First-principles data

According to LDA, ZrO2 in the polar orthorhombic Pca2_1 structure with S substituted on 1.56% of the anion sites (stress-free, Zr32O63S cell, uniform polarization reversal through the tetragonal structure) (remark: not checked against measurements; probably an upper bound) has a polarization reversal barrier of 46.9 meV per formula unit.
According to DD-r²SCAN, copper replacing hafnium in hafnon (hafnium silicate) (net spin 1 μB at charge -2 and 0 μB at charge -3) has a configuration coordinate displacement ΔQ for the -2/-3 transition of 2.29 amu^½ Å and a ΔR_max between charge states -2 and -3 of 0.14 Å.